DFT results

r2SCAN on r2SCAN+rVV10 geometries predicts that a surface Ru atom (bonded to 9 Ru, and to F of the adsorbate; level with the adsorbate-free surface's top heavy atom) beside intact adsorbed CF2 on bare Ru(0001) (coverage 0.99 per nm²) has a Bader charge of Ru (ground state) of 0.11 e and a Bader charge of Ru (with the core hole, counting its charge) of -0.17 e.